Simulation summary

r²SCAN+rVV10//rev-vdW-DF2 gives bond scission in adsorbed SiH2I yielding SiH2* + I* on the Si/Ti-terminated (131) plane of the C54 polymorph of TiSi2 (Miller indices for a < b < c) (remark: the same calculation in rev-vdW-DF2 missed its lab check; no saddle was found on the path) a ΔE_max of the proposed path vs. adsorbed reactant of 0.00 eV. r2SCAN meta-GGA predicts that Cu at the Σ9 (114)[1-10] symmetric tilt grain boundary in bcc Mo (most stable site, one solute atom per 0.84 nm²) has a minimum Cu-Mo distance from the solute of 2.52 angstrom, a Bader partial charge of the Cu impurity atom of -0.67 e and a Voronoi atomic volume of segregated Cu of 14.3 Å^3. r2SCAN meta-GGA gives Y-doped wurtzite Al0.67Sc0.33N with Y on 16.7% of cation sites (stress-free, one quasi-random Al24Sc16Y8N48 cell) (remark: the same calculation in r2SCAN+rVV10 missed its lab check) a k_t² of 25.1 %. rev-vdW-DF2 predicts that the reaction Ru(acac)2(CO)2* + O* → Ru(CH3C(O)CHC(CH2)O)(acac)(CO)2* + OH* on Ru(0001) (acac: acetylacetonate) (remark: this method puts whole depositions too far uphill) has a ΔEr (each adsorbed species calculated separately) of -0.90 eV. B3LYP-D4/C-PCM with 12 explicit outer waters gives [CoCl2(H2O)4] in water (octahedral, quartet) a ⟨d(Co–Cl)⟩ of 2.563 angstrom, an average Co–Ow bond distance of 2.119 angstrom, a number of hydrogen bonds donated to outer-sphere water molecules of 8 and a number of HOH···solute hydrogen bonds from the outer waters of 8. dielectric-dependent range-separated hybrid r²SCAN gives substitutional Re on the W site of freestanding single-layer Janus WSSe (2H phase) a favored charge state with the Fermi energy at the gap centre of 1 e, an upper end of the range of stable charges of 1 e and a most negative thermodynamically stable charge of -1 e. ωB97M-V//ωB97X-D3(BJ) predicts that the gas-phase ion-pair formation e⁻ + WCl5(SMe) → WCl5⁻ + SMe⁺ + e⁻ (remark: not checked against measurements; far from the other functionals) has a thermochemical threshold at 0 K of 6.76 eV. r²SCAN+rVV10 gives the reaction C2H4(g) → C2H4* (addition to dangling bonds; one C atom bonds to each site) at an atom of a step's edge and a top atom bonded to it (bare C and bare Si) on otherwise H-covered 4H-SiC(0001) with bilayer steps (2.62 nm² cell) (remark: this method missed its lab check on barriers; no saddle was found) a barrier height with respect to the start of the path of 0.00 eV. HSE06 on r²SCAN geometries predicts that an O atom (bonded to 3 Ga; 2.98 Å from the defect) at interstitial H (charge -1; as a hydroxyl; nearest metals Ga at 2.3 Å, Ga at 2.5 Å, Ga at 2.6 Å, Ga at 2.9 Å and Ga at 3.2 Å) in non-crystalline Ga2O3 (remark: such values missed their lab check; a learned potential made the glass; metals trap two of the electrons, and in HSE06 such forms are almost never as stable as charge +1; includes a lasting rearrangement of the glass) has a NQCC C_Q for ¹⁷O of 6.65 MHz. r²SCAN on r²SCAN+rVV10 geometries gives reacted CF2 (turned into CHF2 (with H from the slab, on Si)) on Si(111), with one H on each top Si atom (coverage 0.87 per nm²) (remark: other products may be lower) a ΔE_vac relative to the adsorbate-free surface of 0.20 eV. DFT (PBEsol) predicts that the Σ57 (227)[1-10] symmetric tilt grain boundary in CsCl-type RuAl (remark: not checked against measurements) has a work of separation (W_sep) of 3.98 J/m^2. rev-vdW-DF2 gives SiMe3(OMe) adsorbed on W(110), with half a layer of O in threefold hollows (2×1) (coverage 0.88 per nm², intact) (remark: not checked against measurements; at best metastable, as a reacted form is lower in r2SCAN+rVV10) an energy of adsorption, negative when adsorption is favorable of -0.67 eV. r²SCAN ΔSCF gives a Ga atom (neighbours O at 1.88, 1.90, 1.93, 1.95 and 2.12 Å; nearest metal In at 3.05 Å) in amorphous In-Ga oxide (In:Ga = 3:1) (defect-free, quenched sample 1) (remark: not checked against measurements; a learned potential made the glass) a Ga 2p binding energy relative to the average for gallium in the defect-free film of -0.33 eV. B2GP-PLYP-D3(BJ)//ωB97X-D3(BJ) predicts that H atom elimination from MoHF3 upon gas-phase electron capture to leave the MoF3⁻ anion (remark: not checked against measurements; a ground state's spin is unsure) has a thermochemical threshold at 0 K of 1.16 eV. r²SCAN+rVV10 predicts that aluminum atom replacing tungsten in a free-standing 2H-WS2 monolayer (remark: such values missed their lab check) has a transition level ε(+/0) measured from the VBM of -0.05 eV, a transition level ε(+/0) measured down from the CBM of 2.03 eV, a vacuum-aligned ε(+1/0) of -6.01 eV, a transition level ε(0/−) measured from the VBM of 1.08 eV, a transition level ε(0/−) measured down from the CBM of 0.89 eV and a vacuum-aligned ε(0/-1) of -4.87 eV. r²SCAN+rVV10 gives tetrakis(dimethylamido)molybdenum adsorbed on amorphous SiO2 with 4.1 OH/nm² (1.45 nm² cell) (remark: not checked against measurements; one patch of a glass that a learned potential made; the slab has a lower form) an adsorption energy for molecular (undissociated) adsorption, negative if favourable of -1.38 eV. r²SCAN+rVV10 gives initially clean amorphous Al2O3 after adsorption of 14.4 HCl/nm² (1.11 nm² cell) (remark: a rebuilt layer, which a real surface needn't reach; one patch of a glass that a learned potential made) a number of back bonds broken in the simulation cell of 13. ωB97M-V/SMD//B3LYP-D4 with no outer waters predicts that [FeF5(H2O)]²⁻(aq) (octahedral, sextet) has an E(HOMO) of -10.245 eV, an energy of the lowest unoccupied molecular orbital (which may be diffuse) of 0.375 eV, a continuum solvation energy of -927.0 kJ mol⁻¹ and a molecular dipole moment referenced to the center of mass of 7.47 D. RPBE + defect scattering theory predicts that P_i in cubic copper (Fm-3m) (remark: a host atom left its site as it relaxed) has a specific residual resistivity (dilute limit) of 9.36 μΩ cm per at.%. ωB97M-V/C-PCM//B3LYP-D4 predicts that the aqueous-phase Si-Si bond-breaking reaction of HF with SiH2(OH)-Si(GeH3)3 (a model compound for SiGe) (3 further explicit waters, etchant at 1 mol/L, associative path) (remark: this method missed its lab check) has a ΔG(separated reactants → reactant complex) at 25 °C of 27.9 kJ mol⁻¹, a ΔG_TS1 vs. isolated reactants (Si–F bond making plus 2 H transfers, T = 25 °C) of 68.9 kJ mol⁻¹, a Gibbs energy change from the separated reactants to the first intermediate (adduct) at 25 °C of 60.4 kJ mol⁻¹, a free energy of the second transition state (Si–Si bond breaking) with respect to the isolated reactants at 25 °C of 72.8 kJ mol⁻¹, a ΔG(IM2) relative to isolated reactants (bond cleaved, new group on central atom, T = 25 °C) of 65.3 kJ mol⁻¹ and a G(TS3, 2 H transfers) − ΣG(isolated reactants) at 25 °C of 67.1 kJ mol⁻¹. ωB97M-V//ωB97X-D3(BJ) predicts that gaseous Sc(SiH3)3 (name: tris(silyl)scandium) has an energy of the rearranged cation relative to the cation at the neutral geometry of -2.67 eV and a change in anion energy upon geometry optimization from the neutral structure of -0.31 eV. r²SCAN + T-matrix and Boltzmann transport predicts that N_O in wurtzite zinc monoxide (P6_3mc) (charge -1, no free-carrier scattering, 1e20 defects/cm³) (remark: this method missed its lab check on dopants that give free carriers; the defect's scattering is probably a little low; the longest shear waves are probably too slow) has a ⟨τph-def⁻¹⟩ at 0.5 THz of 0.0043 ns⁻¹ and a ⟨τph-def⁻¹⟩ at 1 THz of 0.071 ns⁻¹. harmonic transition-state theory on RPBE//rev-vdW-DF2 predicts that the bond-breaking step that turns adsorbed AlI3 into adsorbed AlI2 plus iodine adatom on Al/Ir-terminated IrAl(110) (remark: it probably has a faster way to split) has a log10 of the forward rate coefficient in s⁻¹ at 200 °C of 11.7, a log10 of the forward rate coefficient in s⁻¹ at 300 °C of 11.9, a log10 of the forward rate coefficient in s⁻¹ at 400 °C of 11.9, a base-10 logarithm of the per-site reverse rate constant in s⁻¹ at 300 °C and unit coverages of 11.1 and a log10 of the fraction of gas-phase collisions with the surface that lead to reaction at 300 °C of 0.0. r²SCAN+rVV10 predicts that the etch step (*N)2SiF2 + HF(g) + iPrOH(g) → (*N)SiF3 + *NH + CH3(CH(CH3)(OH))(g) (HF breaking the Si-N back bond, with iPrOH as the proton's relay; once the site has reacted with 1 HF; the site also has a dative bond to *NH2) on NH2/NH-terminated β-Si3N4(0001) (6.0 NH2/nm², 6.0 NH/nm²) (1.50 nm² cell) (remark: not checked against measurements; a lower adsorbed state, with the proton already passed, may exist) has an E_coads (both molecules before reaction, negative when bound) of -1.60 eV.